Simulation summary

| formula | space group | system | theory | remark | substitution energy [eV] |
|---|---|---|---|---|---|
| hexagonal ScHf5 | P-62m | Zr_Sc, 1 of 6 replaced | GGA-PBEsol | - | 0.04 |
| orthorhombic LiLaTi2O6 | Pmm2 | Hf_Ti, 1 of 8 replaced | LDA | doubtful: it includes the strain energy of another functional's geometry | -0.82 |
| rhombohedral Bi3AlO6 | R3 | Ge_Bi (site 3 of 3), 1 of 9 replaced | revPBE | doubtful: it includes the strain energy of another functional's geometry | 1.14 |
| tetragonal KLaTi2O6 | P4/mmm | Ca_K, 1 of 4 replaced | PET-OMat-S (machine-learned potential) | - | -2.00 |